Calculated properties

Calculations on a Si dangling bond (backed by three O) near the interface of SiO2 on Si(001) under 1.5% biaxial compression (3.3 Å into the a-SiO2 from interface 2) with TASK (remark: one site in one model; one charge is only metastable; the same calculation in HSE06 missed its lab check) yield a Fermi energy relative to the Si VBM at which charge states +1 and 0 are equally stable of -0.27 eV and a Fermi energy relative to the Si VBM at which charge states 0 and -1 are equally stable of 1.53 eV.